{"compound": "zinc-blende ZnS(110), with one H2S for each top Zn, a third of them split into SH and H", "system": "Mo atom (in ClMoO2; bonded to 2 O and Cl, and to S of the surface) of the adsorbed product of the step S-H* + MoO2Cl2 → S-MoO2Cl* + HCl, 0.82 nm⁻² coverage", "method": "HSE06 ΔSCF on r²SCAN+rVV10 geometries", "remark": "its lab check passed, but had no case like this; the surface is metastable, as it has a lower form; its calibration, in a metal, may not carry over; the product may have lower forms; less sure, as electrons probably drifted into a level that the hole pulls down; functionals disagree widely; less sure for a transition metal in a compound", "Mo 3d5/2 binding energy (referenced to the vacuum level of the adsorbate-free surface, calibrated to one measured line) [eV]": 237.08}
{"compound": "the reaction SiHF* → SiH* + F* on W(110)", "method": "optB88-vdW//rev-vdW-DF2", "remark": "not checked against measurements", "reaction energy relative to isolated adsorbed species, without coadsorbate interactions [eV]": 0.15}
{"compound": "non-crystalline SiO₂ with 4.1 surface OH groups per square nanometer", "system": "reaction O-[C4H12NSi]* + Hf(NO3)4 → O-Hf(NO3)3* + [C4H12NSi]NO3 at a full inhibitor layer of bis(dimethylamino)dimethylsilane (bound by SiMe2(NMe2)2 + H* → SiC4H12N* + C2H7N; 2.1 per nm²), cell footprint 1.45 nm²", "method": "optB88-vdW//r²SCAN+rVV10", "remark": "not checked against measurements; one patch of a glass that a learned potential made; the slab has a lower form", "apparent activation energy relative to the separated reactants [eV]": 1.53, "activation energy E_a referenced to the adsorbed state [eV]": 2.28, "reaction energy from the separated reactants to the adsorbed products [eV]": -0.01, "overall reaction energy, separated reactants to separated products [eV]": 0.47}
{"compound": "alpha-Al2O3", "space_group": "R-3c", "system": "interstitial Rh, charge +3", "method": "r²SCAN", "QTAIM charge of a single Al atom 3.7 Å away from the defect centre [e]": 2.51}
{"compound": "SiH2(NEt2)2 adsorbed on bare Ir(111)", "system": "coverage 0.63 per nm², intact", "method": "r²SCAN+rVV10", "remark": "at best metastable, as a reacted form is lower in r2SCAN+rVV10", "Bader net charge on the adsorbed molecule or its fragments [e]": 0.31, "work function change upon adsorption [eV]": -1.14}
{"compound": "Gd-Ta co-doped m-ZrO₂ (P21/c), 3.12 cat% Gd and 3.12 cat% Ta", "system": "relaxed lattice parameters and positions (zero stress), one Zr₃₀GdTaO₆₄ SQS, no configurational averaging", "method": "HSE06 on r²SCAN+rVV10 geometries", "remark": "not checked against measurements; 4f levels left out", "computed bandgap energy (counting any defect levels) [eV]": 5.15}
{"compound": "an extra Al atom in organosilicate glass (SiCOH) with one methyl group to three Si", "system": "charge +2, mean over cells' lowest sites", "method": "r²SCAN", "remark": "the glass is a bond-switching model", "Bader partial charge of aluminum [e]": 2.11, "total magnetic moment [μB]": 1}
{"compound": "a parallel bilayer of MoS2 sliding from AbA BcB to AbA CaC stacking", "system": "at -4% biaxial strain, sites lettered from the bottom, anions in capitals", "method": "rev-vdW-DF2", "remark": "the same calculation in r2SCAN+rVV10 missed its lab check; sensitive to the choice of valence shells", "shear domain wall width (Frenkel-Kontorova model) [nm]": 4.53}
{"compound": "SiH4 adsorbed on Ru(0001), with a quarter layer of O in hcp hollows (2×2)", "system": "coverage 0.99 per nm², reacted: split into SiH2 (on Ru) and 2 × H (on Ru), 2 Si-H bonds opened", "method": "r²SCAN+rVV10", "closest bonding distance of adsorbate Si to surface Ru [Å]": 2.33, "closest bonding distance of adsorbate H to surface Ru [Å]": 1.70}
{"compound": "one-OH-one-H-per-dimer Si(100)-(2×1) with all OH on the same side of the row, after 2.5 nm⁻² of the OH is displaced by F", "system": "simulation cell with a 1.18 nm² cross-section parallel to the surface", "method": "RPBE//r²SCAN+rVV10", "remark": "r2SCAN+rVV10 missed its lab check on level shifts", "change in the vacuum level from the unmodified surface, with potentials aligned deep in the slab [eV]": 0.72}
{"compound": "CsC₈", "space_group": "P6/mmm, No. 191", "system": "cell and coordinates from the r²SCAN meta-GGA", "method": "HSE", "areal ballistic conductance for transport normal to the (0001) plane [×10¹⁵ S/m²]": 0.0782, "areal ballistic conductance for transport normal to the (101̄0) plane [×10¹⁵ S/m²]": 0.397, "areal ballistic conductance for transport normal to the (112̄0) plane [×10¹⁵ S/m²]": 0.414, "areal ballistic conductance for transport normal to the (101̄1) plane [×10¹⁵ S/m²]": 0.329}
{"compound": "bixbyite-structure In₂O₃(111) fluorinated to 3.4 F per nm²", "system": "reaction In* + 3 F* + 2 Hhfac(g) → In vacancy + InF(hfac)2(g) + 2 HF(g) at a top In atom (originally bonded to 3 O and 3 F), simulation cell with a 1.78 nm² cross-section parallel to the surface", "method": "rev-vdW-DF2//r²SCAN+rVV10", "remark": "r2SCAN+rVV10 missed its lab check on which materials etch", "energy of the overall reaction per atom removed [eV]": 4.50}
{"compound": "gaseous cyclo[C(C(CH2)(CH3))CHCHC(CH3)CHCH]", "system": "10 Pa in 100 Pa of N2", "method": "unimolecular rate theory on r²SCAN-D4//PBE0-D3(BJ)", "remark": "the same calculation in ωB97M-V missed its lab check on main-group rates; faster routes may be missing", "lg(k_upper / s⁻¹) at 100 °C, one-step unimolecular decomposition, sum over channels": -31.6, "lg(k_upper / s⁻¹) at 200 °C, one-step unimolecular decomposition, sum over channels": -21.4, "lg(k_upper / s⁻¹) at 300 °C, one-step unimolecular decomposition, sum over channels": -14.7, "lg(k_upper / s⁻¹) at 400 °C, one-step unimolecular decomposition, sum over channels": -10.0, "temperature at which the upper bound on the total single-step unimolecular decomposition rate constant reaches 0.01 s⁻¹ [°C]": 680}
{"compound": "amorphous In-Ga-Zn-O (In:Ga:Zn = 5:1:3)", "system": "O atom (neighbours Zn at 2.01 Å (which has 4 O), In at 2.12 Å (3 O), In at 2.16 Å (5 O), In at 2.34 Å (6 O); 2.65 Å from the defect) at an O vacancy holding two H (charge 0; as two H on metals; the missing O was bonded to 3 In and 1 Ga; nearest metals Ga at 1.9 Å, In at 2.3 Å, In at 2.3 Å, In at 2.4 Å and In at 3.5 Å)", "method": "r²SCAN", "remark": "not checked against measurements; a learned potential made the glass; with the core hole its sign may differ", "O 1s binding energy shift without final-state effects, relative to the O average in the defect-free film [eV]": 0.53, "initial-state ΔBE(O 1s) vs. the same atom without the defect [eV]": 0.68}
{"compound": "an isolated pair of neutral B and Cl atoms", "system": "lowest electronic state found, the interaction energy over the bare nuclei's repulsion", "method": "scalar-relativistic r²SCAN", "remark": "not checked against measurements", "ratio of the interatomic potential to the unscreened nuclear Coulomb repulsion at 0.7 Å": 0.0581, "ratio of the interatomic potential to the unscreened nuclear Coulomb repulsion at 0.8 Å": 0.0422, "ratio of the interatomic potential to the unscreened nuclear Coulomb repulsion at 0.9 Å": 0.0280, "ratio of the interatomic potential to the unscreened nuclear Coulomb repulsion at 1 Å": 0.0169, "ratio of the interatomic potential to the unscreened nuclear Coulomb repulsion at 1.1 Å": 0.00875, "ratio of the interatomic potential to the unscreened nuclear Coulomb repulsion at 1.2 Å": 0.00295}
{"compound": "a-GaZnO (Ga:Zn = 5:1)", "system": "O atom (neighbours Ga at 1.86 Å (which has 4 O), Ga at 1.88 Å (4 O), Zn at 1.97 Å (4 O); H at 2.27 Å; 2.27 Å from the defect) at interstitial H (charge 0; as H on metal; nearest metals Zn at 1.8 Å, Zn at 2.3 Å, Ga at 2.5 Å, Ga at 2.9 Å and Ga at 3.1 Å)", "method": "LAK on r²SCAN geometries", "remark": "a learned potential made the glass; this form is never the stable one in HSE06", "atomic s spin population ρ_s in the PAW sphere [electrons]": 0.006, "p-electron spin moment of the atom within its PAW sphere [electrons]": 0.104}
{"compound": "Pt_3 cluster on an h-BN monolayer", "system": "adsorption only, no surface reaction", "method": "r²SCAN+rVV10", "remark": "this method missed its lab check", "energy of the heaped or upright form less the flat-lying form [eV]": -1.63}
{"compound": "single Se adatom on a freestanding 1T-SnSe₂ monolayer", "method": "HSE", "remark": "such sites, shapes and spins missed their lab check", "total magnetic moment (spin only) in charge state +2 [μB]": 0.0, "total magnetic moment (spin only) in charge state +1 [μB]": 1, "total magnetic moment (spin only) in charge state 0 [μB]": 0.0}
{"compound": "amorphous In-Ga-Zn oxide (In:Ga:Zn = 4:1:1)", "system": "O atom (neighbours In at 2.06 Å (which has 5 O), In at 2.12 Å (5 O), In at 2.14 Å (5 O); 2.24 Å from the defect) at an O vacancy (charge +2; the missing O was bonded to 4 In; nearest metals In at 2.3 Å, In at 2.3 Å, In at 2.5 Å, In at 2.6 Å and Ga at 3.7 Å), 1 eV broadening, energy scale calibrated to ZnO's measured peak", "method": "LAK with a full core hole on r²SCAN geometries", "remark": "such values missed their lab check; a learned potential made the glass", "leading-edge position of the O K-edge XAS at σ_abs = 0.25 Mb [eV]": 531.00, "intensity-weighted mean energy of the O K-edge absorption (528–548 eV) [eV]": 538.35, "O K-edge XAS peak position (1st of 3 peaks) [eV]": 532.4, "energy of the 2nd of 3 peaks in the O K-edge XANES [eV]": 536.0, "oxygen K-edge NEXAFS peak position (3rd peak out of 3) [eV]": 541.4}
{"compound": "ReOF₂⁺ + F + 2e⁻ channel in electron ionization of gaseous ReOF₃", "method": "PBE0-D3(BJ)//ωB97X-D3(BJ)", "remark": "not checked against measurements; a ground state's spin is unsure", "minimum energy thermochemically required for the reaction at 0 K [eV]": 13.63}
{"compound": "layered hexagonal polymorph of AlN (kept unbuckled) with indium on 25% of all metal sites and every other basal plane left dopant-free", "system": "variable-cell relaxation to zero stress, Al₃₆In₁₂N₄₈ supercell", "method": "r²SCAN+rVV10", "volume/cation [Å3]": 22.15, "c/a axial ratio": 1.295}
{"compound": "gaseous Ge(OEt)⁺", "system": "singlet, cation of: ethoxogermanium", "method": "ωB97X-D3(BJ)", "stockholder (Hirshfeld) charge on Ge [e]": 0.89, "Hirshfeld charge of the OEt ligand [e]": 0.11}
{"compound": "transition state for the gas-phase protolysis reaction MoF₆ + N₂H₄ → Mo(NH₂NH)F₅ + HF", "system": "singlet reaction channel", "method": "ωB97X-D3(BJ)", "Mo-F distance (breaking bond) [Å]": 2.46, "breaking-bond Mo-F MBO": 0.35, "H-N distance (breaking bond) [Å]": 1.50, "breaking-bond H-N MBO": 0.20, "length of the developing molybdenum–nitrogen bond [Å]": 2.10, "Mo–N Mayer bond order (forming bond)": 1.03}
{"compound": "CaNi₂As₂", "space_group": "I4/mmm, No. 139", "system": "cell and coordinates from the r²SCAN meta-GGA", "method": "r²SCAN+SOC", "resistivity–mean free path product for transport along a, constant-λ approximation [×10⁻¹⁶ Ω m²]": 14.6, "resistivity–mean free path product for transport along c, constant-λ approximation [×10⁻¹⁶ Ω m²]": 9.47, "ratio λ/⟨σ⟩ of mean free path to direction-averaged conductivity (constant λ) [×10⁻¹⁶ Ω m²]": 12.3}